DFT results

compound, space group, system, method, result
ZrGeSeTe3, Cmc21, "two-dimensional structure, 1L nanosheet", r2SCAN+D3(BJ)-ATM, electron effective mass 0.51 m0
zirconium palladium arsenide (ZrPd7As2), I4/mmm, "Nb-on-Zr substitution (Nb_Zr), 1 out of 5", PBEsol, DOS near EF (about ±0.4 eV) 0.458 states/eV per atom